DFT results

Calculations on a (110)-oriented surface of ordered CdS0.5Se0.5 in I4_1/amd, tetragonal (thickness t = 7.8 Å) with DFT-r2SCAN yield a computed smallest direct gap of 0.558 eV.
With optB88-vdW, we obtain for a neutral F interstitial in BaOsFeO6 (barium osmium iron oxide) in P312, trigonal (27 atoms/cell) (remark: doubtful) a density of states N(E) averaged over approximately E_F ± 0.4 eV of 0.379 states/eV per atom, a near-E_F spin polarization of -37.81 %, a total spin magnetic moment of the cell of 3.531 μB and a highest spin magnetic moment among all atomic sites of 2.709 μB.
Calculations on neutral Ni on the Pd site in intermetallic ScPdNiGa in F-43m, cubic (32-atom cell, chemical potentials of the pure elements) with MACE-MPA-0 (machine-learned potential) yield a formation energy E_f of 0.53 eV.
Calculations on CsHg2TlTe2Se2 in C2 with mTASK (remark: doubtful) yield a hole conductivity effective mass (directional harmonic mean) of 1.812 m_e.
With DFT-r2SCAN, we obtain for a (010)-oriented surface of intermetallic ScZr2Bi in Cmcm, orthorhombic (thickness t = 10.4 Å) a mean NN distance of 3.051 angstrom, a slab thickness between the outermost nuclei of 7.304 angstrom and a closest atom–atom distance of 3.051 angstrom.
Calculations on a Ge-on-Nb substitution in Nb2O5 (niobium oxide) in P-1, triclinic (1 out of 8) with DFT-r2SCAN yield a substitutional energy of 6.37 eV.
With DFT-HSE06, we obtain for intermetallic Mg2PtAl in P6_3/mmc, hexagonal a computed band gap E_g of 0.00 eV.
Calculations on HfPd2Cu in I4/mmm with HISS+SOC yield a density of states N(E) averaged over approximately E_F ± 0.2 eV of 0.304 states/eV per atom and an average Fermi velocity of 6.645 10⁵ m/s.
Calculations on a neutral Ag vacancy defect (site 2 of 2) in intermetallic Ag3Sn in I4/mmm, tetragonal (32 atoms/cell) with DFT-r2SCAN yield an average outward movement of the atoms coordinating the defect site of -0.038 angstrom and a maximum displacement of a host atom from its unrelaxed position of 0.090 angstrom.
With v2-sregTM, we obtain for VGe2 in I4/mmm a density of states N(E) averaged over approximately E_F ± 0.4 eV of 0.475 states/eV per atom.
Calculations on Cd substituting for Mg in Mg2Au9Ag in P4/mmm (1 in 4) with vdW-DF-C09 (remark: doubtful: it includes the strain energy of another functional's geometry) yield a substitutional energy of 1.03 eV.
Calculations on Bi substituting for Hg (site 2 of 3) in Hg3Zn2Se5 in Cm (1 in 9) with DFT-r2SCAN yield a cell parameter a of 14.13 angstrom, a b of 4.189 angstrom, a c-axis length of 10.31 angstrom, a ⟨d_NN⟩ (dopant site, 4-fold coordination) of 2.859 angstrom and a relative change in volume per atom of 1.700 %.
Calculations on a neutral O vacancy defect (next to 1 Hf) in Sr4HfCoO8 (strontium hafnium cobalt oxide) in Cmmm, orthorhombic (28 atoms/cell) with PBEsol+DMFT yield a largest persistent d-electron local moment in the paramagnet of 3.697 μB and a largest equal-time local magnetic moment of any d shell of 3.733 μB.
With DFT-HSE06, we obtain for the (100) surface of Na3AuO2 in P42/mnm (14.5 Å film) a γ_surf of 0.55 J/m2.
With DFT-HSE06, we obtain for O substituting for F in RbAgPtF6 in P312 (5.56% O) a computed electronic gap between occupied and empty levels of 2.218 eV, a total spin magnetic moment of the cell of 1 μB and a highest spin magnetic moment among all atomic sites of 0.507 μB.
With PET-OMat-S (machine-learned potential), we obtain for MgRuCoSi (magnesium ruthenium cobalt silicide) in F-43m, cubic a Hill-averaged shear modulus G_H of 86.87 GPa, a Young's modulus E in the Hill approximation of 223.9 GPa, an elastic modulus C11 of 306.2 GPa, an elastic modulus C12 of 111.8 GPa, an elastic modulus C44 of 80.59 GPa and a VRH Poisson's ratio of 0.289.